[DFT (r2SCAN)] orthorhombic Sc₃Ge₇ (Cmmm, orthorhombic), (010) facet, top layer half a layer of Ge, then ScGe: work function = 4.77 eV
[DFT (r2SCAN)] hexagonal MnNiAs (P-62m, hexagonal), (0001) facet, top layer Mn₃As, then Ni₃As₂: work function = 4.17 eV
[DFT (r2SCAN)] cubic W₃Al (Pm-3n, cubic), (211) facet, top layer W, then WAl: work function = 4.45 eV
[DFT (r2SCAN)] cubic Ni₂FeO₄ (Fd-3m, cubic), (111) facet, top layer O (out of 3 O), then O: work function = 6.62 eV
[r2SCAN+rVV10] rock-salt LaS (Fm-3m), (111) surface, ending in half a plane of La over S: work function = 2.86 eV [measured: LaS (phase not stated): work function = 3.73 eV (1500 K, thermionic emission)]
[DFT (r2SCAN)] tetragonal Nb₄CoP (P4/mcc, tetragonal), (001) facet, top layer half a layer of CoP, then 4 Nb: work function = 4.22 eV
[DFT (r2SCAN)] CaCu5Al7 (Imm2), (011) surface, ending in Al over Al and 2 Al: work function = 4.39 eV
[DFT (r2SCAN)] tetragonal Ba₂InGa₄Al₃ (P-4m2, tetragonal), (100) facet, top layer BaGa₂Al₂, then BaInGa₂Al: work function = 3.50 eV